DFT results

| crystal | space group | theory | result |
|---|---|---|---|
| Ag$_{2}$NpSe$_{3}$ | #157 | r2SCAN+rVV10 | max. atomic-sphere spin moment m$_{s}$ 3.08 Bohr magnetons; energy of the lowest competing magnetic order relative to the lowest altermagnetic order -3.7 meV per magnetic atom |
| LaMnGeO$_{5}$ | #2 | r2SCAN+U | max. atomic-sphere spin moment m$_{s}$ 3.32 Bohr magnetons |